{"compound": "bare (001) surface of monoclinic HfO2", "system": "O atom (bonded to H and C, and to Hf of the surface; donating an H bond to O) of intact adsorbed hexafluoroacetylacetone (enol), θ = 0.95 nm⁻²", "method": "r2SCAN ΔSCF on r2SCAN+rVV10 geometries", "remark": "its lab check passed, but had no case like this; the surface is metastable, as it has a lower form; at best metastable, as a reacted form is lower; a bond of the surface opens", "binding energy E_b of the oxygen 1s level with respect to the vacuum level of the surface without adsorbates (calibrated to one measured line) [eV]": 538.46, "binding energy offset of the oxygen 1s photoemission peak from the substrate's own peak [eV]": 2.41, "O 1s BE shift from the substrate line (initial-state part only) [eV]": 1.62, "screening component of the substrate-referenced oxygen 1s binding-energy shift [eV]": 0.79}
{"compound": "product complex (PC) for the ligand exchange Ta(CH3)2I3(g) + Al(CH3)3(g) → Ta(CH3)3I2(g) + Al(CH3)2I(g)", "system": "spin singlet", "method": "ωB97X-D3(BJ)", "entropy minus the summed entropies of the isolated reactants, all at 1 bar and 298 K [J/(mol K)]": -193.6, "d(I–Al) of the additional bond between the reactants [Å]": 2.66, "Mayer bond order for the additional inter-reactant I-Al bond": 0.57, "Hirshfeld partial charge summed over the first reactant's atoms [e]": 0.14}
{"compound": "cleavage of the Ge-O bond in GeF3-OSi(OH)3 (a model cluster for Ge silicate) by aqueous H3PO4", "system": "with 3 extra explicit water molecules and 1 M etchant, via an associative route", "method": "PBE0-D3(BJ)/SMD//B3LYP-D4", "remark": "this method missed its lab check", "ΔG(INT4) vs. separated reactants (adduct, 25 °C) [kJ/mol]": -27.3, "relative Gibbs energy of intermediate 5 (adduct, 25 °C, separated reactants = 0) [kJ/mol]": -26.6, "Gibbs energy ΔG of transition state 6 (germanium–oxygen bond cleavage) at 25 °C referenced to the reactants at infinite separation [kJ/mol]": -0.4, "ΔG of the product complex vs. separated reactants (25 °C) [kJ/mol]": -18.2}
{"compound": "amorphous multicomponent oxide with In, Ga and Zn cations in a mole ratio of 2:1:1", "system": "O atom (bonded to 2 In, 1 Ga and 1 Zn; 3.88 Å from the defect) at interstitial H (charge -1; as H on metal; nearest metals In at 1.8 Å, Ga at 1.9 Å, Ga at 2.7 Å, Ga at 3.2 Å and In at 3.2 Å)", "method": "r2SCAN", "remark": "not checked against measurements; a learned potential made the glass; the structure isn't a minimum in HSE06; usually not the lowest form at this charge; includes a lasting rearrangement of the glass; without the cell's charged background, about 0.2 eV higher per unit of positive charge; with the core hole its sign may differ", "O 1s binding energy shift in the initial-state approximation, relative to the O mean in the pristine film [eV]": 0.00, "ΔE_B(O 1s, initial state) with respect to the same site in the defect-free cell [eV]": -0.08}
{"compound": "Hf(NH2)I4* fragmentation step giving HfI4* + NH2* on a HfN(100) slab with an Hf/N mixed termination", "method": "harmonic transition-state theory on RPBE//rev-vdW-DF2", "log10(k_f/s⁻¹) at 200 °C": 1.3, "log10(k_f/s⁻¹) at 300 °C": 3.3, "log10(k_f/s⁻¹) at 400 °C": 4.7, "lg(k_rev/s⁻¹) at 300 °C, site-normalised, unit coverages": 4.9}
{"compound": "α-aluminum(III) oxide", "system": "lanthanum at the aluminum position complexed with zirconium at the aluminum position, charge +2, spin 1/2, about C1 symmetry, nucleus: Al with 6 O at 1.78 to 2.03 Å, 1.97 Å from the atom with the most spin", "method": "r2SCAN on HSE06 geometries", "remark": "the isotropic part lacks core polarization", "²⁷Al Fermi contact coupling A_iso [MHz]": -11.9, "²⁷Al dipolar hyperfine coupling b (A_∥ = a_iso + 2b) [MHz]": 0.62}
{"compound": "alpha-tin(II) oxide", "space_group": "P4/nmm", "system": "fluorine at the oxygen position complexed with hydrogen in an interstitial position, charge +2, atom: O with 1 H at 0.99 Å, 3 Sn at 2.26 to 2.39 Å and 1 F at 2.51 Å, 1.0 Å from the defect", "method": "HSE06 ΔSCF on r2SCAN geometries", "remark": "such values missed their lab check", "ΔBE(O 1s) vs. defect-free bulk [eV]": 1.81}
{"compound": "the reaction H2* → 2 H* on Al-terminated RuAl(100) precovered with 7.4 CH3 per nm²", "system": "1.07 nm² cell", "method": "harmonic transition-state theory on optB88-vdW//rev-vdW-DF2", "remark": "the same calculation in rev-vdW-DF2 missed its lab check on clean surfaces' barriers", "lg(k_rev/s⁻¹) at 300 °C, site-normalised, unit coverages": -1.0, "log10 of the reactive uptake coefficient at 300 °C, excluding site blocking by the layer": -10.7}
{"compound": "gaseous AlHMeCl", "system": "name: chlorohydrido(methyl)aluminium", "method": "G0W0@ωB97X-D3(BJ)//ωB97X-D3(BJ)", "remark": "not checked against measurements", "ionisation energy of occupied level 2, counted from the highest, degenerate levels grouped [eV]": 12.2, "ionisation energy of occupied level 3, counted from the highest, degenerate levels grouped [eV]": 12.5, "ionisation energy of occupied level 4, counted from the highest, degenerate levels grouped [eV]": 14.4, "ionisation energy of occupied level 5, counted from the highest, degenerate levels grouped [eV]": 14.9, "ionisation energy of occupied level 6, counted from the highest, degenerate levels grouped [eV]": 22.5, "ionisation energy of occupied level 7, counted from the highest, degenerate levels grouped [eV]": 24.8}
{"compound": "TaSi2 (tantalum disilicide)", "space_group": "P6_222", "system": "freestanding 1.09 nm thick membrane with (0001) surface orientation, made, at 300 K, for charge transport in the [11-20] direction in a slab of 5 atomic planes", "method": "PBEsol on rescaled r2SCAN geometries", "remark": "not checked against measurements", "width-normalised ballistic conductance for a chemical potential shift of -0.2 eV [G₀/nm]": 8.00, "width-normalised ballistic conductance for a chemical potential shift of -0.1 eV [G₀/nm]": 8.87, "width-normalised ballistic conductance for a chemical potential shift of +0.1 eV [G₀/nm]": 9.56, "width-normalised ballistic conductance for a chemical potential shift of +0.2 eV [G₀/nm]": 8.48}
{"compound": "bare W(110)", "system": "surface W atom (bonded to H and 10 W, and to O of the adsorbate; 0.1 Å above the adsorbate-free surface's top heavy atom) beside the adsorbed product of the step OH* → O* + H* (earlier: OH is adsorbed alone), coverage 0.88 per nm²", "method": "r2SCAN on r2SCAN+rVV10 geometries", "remark": "the product may have lower forms", "ground-state partial charge on W from Bader analysis [e]": 0.47, "Q_Bader of W (final state, incl. core-hole charge) [e]": -0.09}
{"compound": "H-terminated 4H-SiC(0001) (one H per surface Si atom)", "system": "etch step (*C)3Si• + CH3Cl(g) → (*C)3SiCl + CH3(g) (the dangling bond taking Cl from CH3Cl), simulation box with 0.98 nm² in-plane area", "method": "RPBE//r2SCAN+rVV10", "remark": "r2SCAN+rVV10 missed its lab check on barriers; on the hexagonally stacked one of this polytype's two terraces; semilocal DFT tends to lower or remove radicals' barriers", "barrier height ΔE‡ above the adsorbed pre-reaction complex [eV]": 0.23, "saddle-point energy relative to the separated-reactant asymptote [eV]": 0.31, "reverse activation barrier measured from an intermediate state [eV]": 0.94, "ΔE_overall (maximum of later-state minus earlier-state energy, incl. desorption) [eV]": 0.31}
{"compound": "bare Ru(0001)", "system": "C atom (in C14H18Ru; bonded to 2 H and 2 C; one of 2 alike) of reacted Ru(EtCp)2 (rearranged), coverage 0.99 per nm²", "method": "r2SCAN on r2SCAN+rVV10 geometries", "remark": "other products may be lower", "ground-state partial charge on C from Bader analysis [e]": 0.09}
{"compound": "amorphous In-Zn oxide (In:Zn = 2:1)", "system": "In atom (bonded to 5 O; to 4 O without the defect; 2.87 Å from the defect) at interstitial H (charge +1; as a hydroxyl; nearest metals In at 2.6 Å, In at 2.7 Å, In at 2.8 Å, In at 2.9 Å and In at 3.0 Å)", "method": "LAK on r2SCAN geometries", "remark": "such values missed their lab check, which had only other elements; a learned potential made the glass", "QCC C_Q for In-115 [MHz]": 197}
{"compound": "gaseous SiH2(NCO)", "system": "name: dihydrido(isocyanato)silicon", "method": "G0W0@ωB97X-D3(BJ)//ωB97X-D3(BJ)", "remark": "not checked against measurements", "ionisation energy of occupied level 7, counted from the highest, degenerate levels grouped [eV]": 15.9, "ionisation energy of occupied level 8, counted from the highest, degenerate levels grouped [eV]": 16.3, "ionisation energy of occupied level 9, counted from the highest, degenerate levels grouped [eV]": 17.5, "ionisation energy of occupied level 10, counted from the highest, degenerate levels grouped [eV]": 20.5, "ionisation energy of occupied level 11, counted from the highest, degenerate levels grouped [eV]": 29.3, "ionisation energy of occupied level 12, counted from the highest, degenerate levels grouped [eV]": 34.1}
{"compound": "Zn diffusion along the Σ3 (112)[1-10] symmetric tilt grain boundary in bcc Mo", "method": "r2SCAN", "remark": "this method missed its lab check", "activation enthalpy of diffusion in the [1-10] direction, including any defect formation enthalpy [eV]": 4.09, "activation enthalpy of diffusion in the [11-1] direction, including any defect formation enthalpy [eV]": 3.89, "activation energy in the easiest direction minus the bulk value [eV]": -0.47, "effective boundary activation energy with segregation, Q_gb + E_seg, minus the bulk activation energy (lowest-Q direction) [eV]": -0.67}